Calculated properties

With HSE06 hybrid DFT, we obtain for Y on Hf's site next to Zr on Hf's site in monoclinic HfO2 (space group P21/c) (charge 0, spin 1/2, about C1 symmetry, nucleus: Hf with 7 O at 2.05 to 2.18 Å, 2.16 Å from the atom with the most spin) (remark: the isotropic part lacks core polarization) an isotropic ¹⁷⁷Hf hyperfine coupling a of -17.3 MHz and an axial ¹⁷⁷Hf hyperfine coupling b (A∥ = a + 2b) of -0.69 MHz.